Simulation summary

We ran r²SCAN+rVV10 on monoclinic B24C3O2 (space group Cm, no. 8) and found that its formation energy is -0.42 eV/atom.